Relaxed structures from a DFT study of these cases, among others:
- the reaction OH(surface) + HCl(g) → Cl(surface) + H2O(g) on hydroxylated bixbyite In2O3(111), with 3.4 bridging OH per nm², after replacing 0.6 OH per nm² by Cl
- the reaction OH(surface) + 1/2 Cl2(g) → Cl(surface) + 1/2 O2(g) + 1/2 H2(g) on hydroxylated bixbyite In2O3(111), with 3.4 bridging OH per nm², after replacing 0.6 OH per nm² by Cl
- the reaction OH(surface) + HCl(g) → Cl(surface) + H2O(g) on hydroxylated bixbyite In2O3(111), with 3.4 bridging OH per nm², after replacing 1.1 OH per nm² by Cl
- the reaction OH(surface) + 1/2 Cl2(g) → Cl(surface) + 1/2 O2(g) + 1/2 H2(g) on hydroxylated bixbyite In2O3(111), with 3.4 bridging OH per nm², after replacing 1.1 OH per nm² by Cl
- the reaction OH(surface) + HCl(g) → Cl(surface) + H2O(g) on hydroxylated bixbyite In2O3(111), with 3.4 bridging OH per nm², after replacing 2.3 OH per nm² by Cl
- the reaction OH(surface) + 1/2 Cl2(g) → Cl(surface) + 1/2 O2(g) + 1/2 H2(g) on hydroxylated bixbyite In2O3(111), with 3.4 bridging OH per nm², after replacing 2.3 OH per nm² by Cl
- the removal of one surface atom as InCl3(g) on hydroxylated bixbyite In2O3(111), with 3.4 bridging OH per nm², after replacing 2.3 OH per nm² by Cl
- the reaction OH(surface) + HCl(g) → Cl(surface) + H2O(g) on hydroxylated bixbyite In2O3(111), with 3.4 bridging OH per nm², after replacing 3.4 OH per nm² by Cl

They can include metastable forms and reference structures, such as a clean host or a free molecule. Learned potentials proposed many of the starting structures, and made any amorphous part.

The surface at one coverage (ClH11In48O77), relaxed in r2SCAN+rVV10 with the first 49 atoms held:
137
Lattice="14.3236 0 0 -7.1618 12.4046 0 0 0 30" pbc="T T F"
H 4.276 0.312 2.001
H 11.913 3.546 2
H 5.291 8.563 2
H 0.086 6.326 2.257
H -1.729 9.163 2.256
H 1.632 9.319 2.257
O 4.125 0.157 2.938
O 12.12 3.493 2.937
O 5.232 8.755 2.94
O -0.043 6.332 3.211
O 1.694 9.202 3.21
O -1.659 9.272 3.21
O 3.449 5.996 3.622
O -3.697 6.417 3.621
O 0.241 12.394 3.621
O 8.838 3.029 3.812
O 5.363 3.233 3.812
O 7.277 6.14 3.812
O 10.528 0.131 3.859
O 2.008 3.218 3.858
O 8.942 9.053 3.859
In -1.904 5.331 4.169
In 3.492 8.091 4.17
In -1.595 11.385 4.169
In 3.666 1.933 4.328
In 7.031 1.986 4.265
In 10.812 2.209 4.328
In 9.084 5.096 4.264
In 5.364 5.319 4.264
In 7 8.26 4.328
In -0.003 8.269 4.389
In 1.7 5.216 4.525
In -3.497 8.32 4.525
In 1.79 11.269 4.525
In 0.347 2.245 4.673
In -5.394 10.978 4.673
In 5.04 11.583 4.672
O 1.87 0.644 4.817
O 12.826 1.298 4.816
O 6.782 10.46 4.818
O -0.257 4.351 5.133
O 3.517 10.007 5.134
O -3.268 10.448 5.133
O 5.279 0.783 5.196
O 11.002 4.181 5.196
O 5.197 7.437 5.195
O -1.653 7.294 5.305
O 1.667 7.327 5.305
O -0.021 10.185 5.306
O 7.319 2.236 6.333
O 5.452 4.944 6.327
O 8.721 5.196 6.333
O 10.547 1.836 6.539
O 3.478 2.348 6.523
O 7.452 8.211 6.524
O 1.942 4.889 6.689
O -3.908 8.274 6.689
O 1.955 11.648 6.698
O 0.295 2.025 6.844
O -5.56 11.14 6.846
O 5.263 11.647 6.845
In 2.057 0.874 7.165
In 5.407 1.292 7.2
In 12.543 1.347 7.157
In 10.498 4.038 7.208
In 5.567 7.067 7.205
In 6.888 10.182 7.168
In 0.004 4.146 7.309
In -3.582 10.331 7.31
In 3.575 10.331 7.31
In 7.161 4.123 7.369
In 8.759 1.189 7.5
In 3.816 4.224 7.462
In 1.787 6.937 7.459
In 8.904 6.979 7.463
In -2.06 7.387 7.455
In 0.263 10.485 7.456
O -0.288 6.256 7.776
O 1.889 9.034 7.785
O -1.609 9.529 7.772
O -1.928 3.388 7.938
O 5.198 9.035 7.944
O -3.267 12.385 7.945
O 6.863 0.054 8.125
O 10.84 5.921 8.131
O 3.763 6.429 8.129
O 5.59 3.046 8.375
O 8.888 3.292 8.388
O 6.999 6.024 8.375
O 12.672 0.943 9.295
O 1.649 0.987 9.305
O 7.189 10.482 9.309
O 9.099 0.789 9.539
O 0.272 3.955 9.484
O 3.32 4.086 9.465
O 9.025 7.476 9.465
O -3.891 10.194 9.479
O 3.621 10.673 9.473
O 1.488 7.002 9.811
O -1.868 7.618 9.798
O 0.349 10.222 9.799
In -0.339 6.04 9.96
In 2.103 9.119 9.975
In -1.786 9.678 9.954
In -1.679 3.068 10.098
In 5.366 9.413 10.108
In -3.695 12.345 10.105
In -7.148 12.402 10.211
In 7.239 0.023 10.3
In 3.493 6.07 10.327
In 10.653 6.339 10.329
In 10.902 0.188 10.425
In 5.216 3.182 10.448
In 7.282 6.284 10.45
In 1.892 2.942 10.467
In 8.954 2.944 10.471
In 8.752 9.29 10.461
O -1.997 5.061 10.776
O 3.783 8.155 10.765
O -1.822 11.604 10.775
O 7.028 2.126 10.871
O 8.956 5.041 10.887
O 5.462 5.247 10.887
O 3.669 1.843 11.033
O 10.902 2.274 10.99
O 6.915 8.297 11.034
O 0.027 1.945 11.395
O -5.485 11.412 11.398
O 5.49 11.462 11.385
O 2.164 4.795 11.692
O -4.1 8.131 11.689
Cl 1.998 11.701 12.187
H -0.119 1.955 12.348
H 5.482 11.358 12.343
H -5.408 11.534 12.351
H 2.32 4.777 12.64
H -4.205 8.002 12.636

The surface at one coverage (Cl2H10In48O76), relaxed in r2SCAN+rVV10 with the first 49 atoms held:
136
Lattice="14.3236 0 0 -7.1618 12.4046 0 0 0 30" pbc="T T F"
H 4.276 0.312 2.001
H 11.913 3.546 2
H 5.291 8.563 2
H 0.086 6.326 2.257
H -1.729 9.163 2.256
H 1.632 9.319 2.257
O 4.125 0.157 2.938
O 12.12 3.493 2.937
O 5.232 8.755 2.94
O -0.043 6.332 3.211
O 1.694 9.202 3.21
O -1.659 9.272 3.21
O 3.449 5.996 3.622
O -3.697 6.417 3.621
O 0.241 12.394 3.621
O 8.838 3.029 3.812
O 5.363 3.233 3.812
O 7.277 6.14 3.812
O 10.528 0.131 3.859
O 2.008 3.218 3.858
O 8.942 9.053 3.859
In -1.904 5.331 4.169
In 3.492 8.091 4.17
In -1.595 11.385 4.169
In 3.666 1.933 4.328
In 7.031 1.986 4.265
In 10.812 2.209 4.328
In 9.084 5.096 4.264
In 5.364 5.319 4.264
In 7 8.26 4.328
In -0.003 8.269 4.389
In 1.7 5.216 4.525
In -3.497 8.32 4.525
In 1.79 11.269 4.525
In 0.347 2.245 4.673
In -5.394 10.978 4.673
In 5.04 11.583 4.672
O 1.87 0.644 4.817
O 12.826 1.298 4.816
O 6.782 10.46 4.818
O -0.257 4.351 5.133
O 3.517 10.007 5.134
O -3.268 10.448 5.133
O 5.279 0.783 5.196
O 11.002 4.181 5.196
O 5.197 7.437 5.195
O -1.653 7.294 5.305
O 1.667 7.327 5.305
O -0.021 10.185 5.306
O 7.318 2.24 6.332
O 5.463 4.953 6.332
O 8.725 5.207 6.337
O 10.543 1.832 6.535
O 3.48 2.354 6.521
O 7.459 8.212 6.537
O 1.947 4.89 6.687
O -3.909 8.27 6.696
O 1.949 11.645 6.697
O 0.295 2.024 6.841
O -5.561 11.141 6.842
O 5.257 11.648 6.841
In 2.058 0.876 7.163
In 5.407 1.298 7.199
In 12.542 1.347 7.152
In 10.494 4.026 7.202
In 5.578 7.07 7.208
In 6.882 10.188 7.156
In 0.005 4.144 7.306
In -3.579 10.335 7.306
In 3.567 10.331 7.306
In 7.169 4.13 7.372
In 8.754 1.185 7.498
In 3.822 4.229 7.462
In 1.791 6.937 7.458
In 8.911 6.985 7.499
In -2.056 7.388 7.456
In 0.254 10.481 7.46
O -0.287 6.253 7.772
O 1.883 9.034 7.785
O -1.615 9.525 7.781
O -1.929 3.386 7.935
O 5.193 9.039 7.934
O -3.268 12.392 7.94
O 6.859 0.053 8.122
O 10.838 5.908 8.124
O 3.772 6.432 8.128
O 5.596 3.054 8.374
O 8.887 3.285 8.387
O 7.028 6.042 8.387
O 12.665 0.939 9.288
O 1.645 0.993 9.302
O 7.173 10.503 9.292
O 9.091 0.78 9.538
O 0.28 3.948 9.472
O 3.327 4.091 9.465
O 9.087 7.477 9.539
O -3.906 10.201 9.46
O 3.61 10.672 9.467
O 1.492 7 9.8
O -1.874 7.593 9.787
O 0.332 10.21 9.802
In -0.324 6.03 9.957
In 2.09 9.119 9.979
In -1.809 9.659 9.974
In -1.67 3.048 10.092
In 5.344 9.418 10.095
In -3.699 12.349 10.102
In 0.007 0.013 10.213
In 7.228 0.01 10.299
In 3.498 6.073 10.328
In 10.681 6.252 10.299
In 10.894 0.182 10.427
In 5.218 3.182 10.449
In 8.707 9.342 10.421
In 1.896 2.945 10.464
In 8.948 2.92 10.469
In 7.292 6.281 10.471
O -1.972 5.033 10.776
O 3.772 8.157 10.765
O -1.834 11.597 10.764
O 7.021 2.114 10.87
O 8.962 5.017 10.87
O 5.47 5.248 10.885
O 3.669 1.846 11.027
O 10.901 2.265 10.983
O 6.902 8.303 10.984
O 0.017 1.955 11.391
O -5.501 11.432 11.38
O 5.485 11.461 11.378
O 2.157 4.801 11.681
Cl -3.955 8.296 12.17
Cl 1.993 11.684 12.178
H -0.131 1.963 12.343
H 5.48 11.353 12.336
H -5.407 11.482 12.338
H 2.283 4.797 12.634

The surface at one coverage (Cl4H8In48O74), relaxed in r2SCAN+rVV10 with the first 49 atoms held:
134
Lattice="14.3236 0 0 -7.1618 12.4046 0 0 0 30" pbc="T T F"
H 4.276 0.312 2.001
H 11.913 3.546 2
H 5.291 8.563 2
H 0.086 6.326 2.257
H -1.729 9.163 2.256
H 1.632 9.319 2.257
O 4.125 0.157 2.938
O 12.12 3.493 2.937
O 5.232 8.755 2.94
O -0.043 6.332 3.211
O 1.694 9.202 3.21
O -1.659 9.272 3.21
O 3.449 5.996 3.622
O -3.697 6.417 3.621
O 0.241 12.394 3.621
O 8.838 3.029 3.812
O 5.363 3.233 3.812
O 7.277 6.14 3.812
O 10.528 0.131 3.859
O 2.008 3.218 3.858
O 8.942 9.053 3.859
In -1.904 5.331 4.169
In 3.492 8.091 4.17
In -1.595 11.385 4.169
In 3.666 1.933 4.328
In 7.031 1.986 4.265
In 10.812 2.209 4.328
In 9.084 5.096 4.264
In 5.364 5.319 4.264
In 7 8.26 4.328
In -0.003 8.269 4.389
In 1.7 5.216 4.525
In -3.497 8.32 4.525
In 1.79 11.269 4.525
In 0.347 2.245 4.673
In -5.394 10.978 4.673
In 5.04 11.583 4.672
O 1.87 0.644 4.817
O 12.826 1.298 4.816
O 6.782 10.46 4.818
O -0.257 4.351 5.133
O 3.517 10.007 5.134
O -3.268 10.448 5.133
O 5.279 0.783 5.196
O 11.002 4.181 5.196
O 5.197 7.437 5.195
O -1.653 7.294 5.305
O 1.667 7.327 5.305
O -0.021 10.185 5.306
O 7.305 2.246 6.334
O 5.449 4.951 6.334
O 8.721 5.203 6.333
O 10.535 1.832 6.527
O 3.475 2.356 6.537
O 7.464 8.213 6.534
O 1.952 4.891 6.691
O -3.904 8.271 6.699
O 1.946 11.649 6.693
O 0.297 2.018 6.843
O -5.56 11.135 6.844
O 5.263 11.647 6.839
In 12.535 1.349 7.143
In 2.055 0.867 7.157
In 5.405 1.309 7.198
In 10.49 4.025 7.202
In 5.589 7.075 7.202
In 6.886 10.187 7.16
In 0.001 4.146 7.301
In -3.584 10.327 7.314
In 3.568 10.334 7.303
In 7.159 4.133 7.37
In 8.748 1.188 7.492
In 3.813 4.233 7.496
In 1.789 6.94 7.457
In 8.917 6.978 7.488
In -2.048 7.384 7.463
In 0.251 10.486 7.46
O -0.28 6.251 7.776
O 1.886 9.037 7.775
O -1.625 9.533 7.788
O -1.933 3.383 7.926
O 5.203 9.044 7.939
O -3.263 12.383 7.927
O 6.854 0.062 8.12
O 10.843 5.906 8.12
O 3.784 6.441 8.119
O 5.566 3.072 8.382
O 8.877 3.285 8.379
O 7.03 6.041 8.38
O 1.647 0.941 9.311
O 12.639 0.937 9.27
O 7.197 10.502 9.312
O 0.286 3.932 9.445
O 9.087 0.787 9.529
O 3.291 4.147 9.532
O 9.096 7.465 9.519
O -3.924 10.224 9.507
O 3.607 10.682 9.454
O 1.517 7.006 9.785
O -1.848 7.59 9.777
O 0.336 10.212 9.782
In -0.294 6.02 9.972
In 2.092 9.134 9.971
In -1.795 9.649 9.982
In -1.678 3.049 10.089
In 5.354 9.438 10.101
In -3.638 12.36 10.079
In 14.284 0.018 10.199
In 7.24 0.013 10.301
In 3.554 6.14 10.298
In 10.696 6.245 10.306
In 10.877 0.184 10.431
In 1.873 2.884 10.43
In 8.712 9.289 10.437
In 8.947 2.921 10.465
In 5.227 3.203 10.466
In 7.312 6.271 10.464
O -1.957 5.029 10.759
O 3.781 8.193 10.766
O -1.807 11.586 10.762
O 7.02 2.122 10.863
O 8.97 5.01 10.86
O 5.481 5.267 10.87
O 3.686 1.852 10.965
O 10.893 2.266 10.978
O 6.9 8.284 10.967
O -0.024 1.959 11.347
O 5.452 11.452 11.361
Cl -5.525 11.463 11.98
Cl 1.938 4.847 12.156
Cl -3.932 8.154 12.152
Cl 1.963 11.681 12.16
H -0.1 1.961 12.308
H 5.52 11.359 12.318

The surface at one coverage (Cl6H6In48O72), relaxed in r2SCAN+rVV10 with the first 49 atoms held:
132
Lattice="14.3236 0 0 -7.1618 12.4046 0 0 0 30" pbc="T T F"
H 4.276 0.312 2.001
H 11.913 3.546 2
H 5.291 8.563 2
H 0.086 6.326 2.257
H -1.729 9.163 2.256
H 1.632 9.319 2.257
O 4.125 0.157 2.938
O 12.12 3.493 2.937
O 5.232 8.755 2.94
O -0.043 6.332 3.211
O 1.694 9.202 3.21
O -1.659 9.272 3.21
O 3.449 5.996 3.622
O -3.697 6.417 3.621
O 0.241 12.394 3.621
O 8.838 3.029 3.812
O 5.363 3.233 3.812
O 7.277 6.14 3.812
O 10.528 0.131 3.859
O 2.008 3.218 3.858
O 8.942 9.053 3.859
In -1.904 5.331 4.169
In 3.492 8.091 4.17
In -1.595 11.385 4.169
In 3.666 1.933 4.328
In 7.031 1.986 4.265
In 10.812 2.209 4.328
In 9.084 5.096 4.264
In 5.364 5.319 4.264
In 7 8.26 4.328
In -0.003 8.269 4.389
In 1.7 5.216 4.525
In -3.497 8.32 4.525
In 1.79 11.269 4.525
In 0.347 2.245 4.673
In -5.394 10.978 4.673
In 5.04 11.583 4.672
O 1.87 0.644 4.817
O 12.826 1.298 4.816
O 6.782 10.46 4.818
O -0.257 4.351 5.133
O 3.517 10.007 5.134
O -3.268 10.448 5.133
O 5.279 0.783 5.196
O 11.002 4.181 5.196
O 5.197 7.437 5.195
O -1.653 7.294 5.305
O 1.667 7.327 5.305
O -0.021 10.185 5.306
O 7.305 2.246 6.328
O 5.452 4.952 6.328
O 8.722 5.204 6.328
O 10.544 1.829 6.534
O 3.47 2.355 6.534
O 7.463 8.218 6.534
O 1.949 4.889 6.692
O -3.906 8.268 6.692
O 1.949 11.649 6.692
O 0.293 2.014 6.85
O -5.566 11.14 6.851
O 5.266 11.652 6.85
In 2.054 0.871 7.164
In 5.4 1.306 7.199
In 12.538 1.344 7.164
In 10.488 4.025 7.199
In 5.589 7.071 7.199
In 6.886 10.187 7.164
In 0.007 4.138 7.312
In -3.584 10.325 7.312
In 3.569 10.343 7.312
In 7.159 4.134 7.361
In 8.743 1.189 7.481
In 3.817 4.235 7.481
In 1.79 6.941 7.458
In 8.918 6.978 7.481
In -2.049 7.38 7.459
In 0.251 10.485 7.459
O -0.284 6.234 7.773
O 1.899 9.042 7.774
O -1.623 9.529 7.774
O -1.934 3.374 7.934
O 5.202 9.043 7.934
O -3.276 12.388 7.934
O 6.846 0.058 8.114
O 10.845 5.901 8.114
O 3.786 6.442 8.114
O 5.57 3.072 8.37
O 8.874 3.288 8.37
O 7.035 6.041 8.37
O 12.662 0.937 9.336
O 1.64 0.966 9.336
O 7.176 10.498 9.336
O 9.073 0.784 9.506
O 0.277 3.906 9.483
O 3.301 4.151 9.506
O 9.103 7.466 9.506
O -3.92 10.208 9.484
O 3.635 10.691 9.484
O 1.506 7.009 9.762
O -1.847 7.592 9.762
O 0.334 10.204 9.763
In -0.299 6.027 9.969
In 2.087 9.133 9.969
In -1.796 9.646 9.969
In -1.725 3.079 10.091
In 5.353 9.372 10.091
In -3.635 12.355 10.091
In 14.321 -0.001 10.211
In 7.231 0.013 10.304
In 3.554 6.133 10.304
In 10.693 6.257 10.304
In 10.829 0.204 10.448
In 1.921 2.92 10.448
In 8.727 9.277 10.448
In 8.919 2.933 10.456
In 5.239 3.21 10.456
In 7.319 6.258 10.456
O -1.964 5.05 10.756
O 3.765 8.179 10.756
O -1.809 11.576 10.756
O 7.014 2.124 10.853
O 8.973 5.013 10.853
O 5.491 5.265 10.853
O 3.71 1.859 10.952
O 10.854 2.284 10.952
O 6.914 8.259 10.952
Cl -0.038 2.011 11.944
Cl -5.404 11.428 11.944
Cl 5.434 11.367 11.944
Cl 2.081 4.942 12.151
Cl -3.924 8.128 12.151
Cl 1.836 11.737 12.152
